Simulation summary

When monoclinic Cl3F3GeSi in No. 12 (under an applied pressure of 3 GPa) is calculated with r2SCAN+rVV10+SOC, the V/N is 19.2 Å^3/atom.